Within TASK, interstitial carbon near the 4H-SiC(1-100)/SiO2 interface (in amorphous SiO2, 1.0 Å from interface 2, coordinated by 1 C and 3 Si in charge state +2 and by 1 C and 2 Si in charge state -2) (remark: one site in one model; includes a wider rearrangement of the stack; the defect moves or rebonds away from this site; not converged with the cell's size; its depth differs with its charge; the same calculation in HSE06 missed its lab check) is found to have a U_eff (q = +1) of -0.36 eV and a U_eff (q = -1) of -0.51 eV.
oxygen vacancy near the SiO2/Si(111) interface (z = 0.6 Å into a-SiO2 (z = 0 at interface 1), bonding neighbors: 2 Si) was studied in TASK (remark: one site in one model; the same calculation in HSE06 missed its lab check), where its U_eff (q = +1) equals -0.69 eV.